Calculated properties

Q: What does hybrid DFT (HSE06) give for the AuSn3Sb(001) surface [P21/c] (11.9 Å thick film)?
A: The work function Φ is 4.22 eV.

Q: What does hybrid DFT (HSE06) give for a neutral missing sulfur atom in Cd2OS [Pnma] (simulation box of 32 atoms)?
A: The theoretical width of the largest electronic gap close to E_F is 0.796 eV and the theoretical energy gap between occupied and unoccupied states is 0.796 eV.

Task: estimate the DFT (r2SCAN) result for InAu2SnBi [C2/m].
Answer: minimum distance between any two atoms 2.759 Å

Task: estimate the HISS result for RbK2SbBr6 [R3].
Answer: theoretical width of the largest electronic gap close to E_F 4.200 eV and theoretical energy gap between occupied and unoccupied states 4.200 eV

Task: estimate the DFT (r2SCAN) result for calcium incorporated on the mercury sublattice in HgTe (mercury telluride) [F-43m] (1 out of 16).
Answer: theoretical energy gap between occupied and unoccupied states 0.000 eV

Q: What does LAK give for ordered In0.5Ga0.5S0.25Se0.75 [P1]?
A: The theoretical width of the largest electronic gap close to E_F is 1.356 eV and the theoretical energy gap between occupied and unoccupied states is 1.356 eV.

Q: What does DFT (PBEsol) give for titanium incorporated on the scandium sublattice in RbScGeBr6 [P312] (1 out of 6)?
A: The theoretical width of the largest electronic gap close to E_F is 1.725 eV and the theoretical energy gap between occupied and unoccupied states is 0.085 eV.

Q: What does PBEsol+DMFT give for V2FeS4 [C2/m]?
A: The largest lasting magnetic moment of any d shell in the paramagnetic regime is 2.733 μB and the highest instantaneous on-site magnetic moment of the d electrons is 2.929 μB.

Q: What does DFT (LDA) give for a neutral In-on-Na antisite in KNaIn2I4 [P2/m] (32-atom cell)?
A: The theoretical width of the largest electronic gap close to E_F is 1.898 eV and the theoretical energy gap between occupied and unoccupied states is 1.898 eV.

Task: estimate the WC result for a neutral Au vacancy in AuCu3 [I4/mmm] (32-atom cell).
Answer: D(E) averaged from about 0.4 eV below to about 0.4 eV above E_F 0.311 states/eV per atom

Q: What does DFT (PBEsol) give for gallium incorporated on the tungsten sublattice in a sheet of WSeTe (doped with 25% gallium) (remark: doubtful)?
A: The work function Φ is 5.07 eV.

Task: estimate the N12 result for gold incorporated on the cobalt sublattice in L10 CoPt (1 out of 16) (remark: doubtful: it includes the strain energy of another functional's geometry).
Answer: substitutional energy 0.79 eV

Q: What does DFT (PBEsol) give for the Zr3NbC2N2(11-20) surface [P-6m2] (7.9 Å thick film)?
A: The surface energy is 3.17 J/m2.

Task: estimate the DFT (PBEsol) result for a (100)-oriented film of AuGeTe4 (thickness ≈ 10 Å, indices referred to the ordered cell).
Answer: D(E) averaged from about 0.2 eV below to about 0.2 eV above E_F 0.613 states/eV per atom

Q: What does hybrid DFT (HSE06) give for S substituting for O (next to 1 Ti) in tetragonal BaTiO3 [P4mm] (16.7% S)?
A: The cell length a is 4.021 Å, the unit-cell parameter c is 4.365 Å, the average distance from the dopant atom to the nearest neighboring atom is 2.352 Å and the change in average atomic volume is 9.775 %.

Q: What does hybrid DFT (HSE06) give for ordered AlP0.2Sb0.8 [R3m]?
A: The ΔH_f is -0.32 eV atom⁻¹.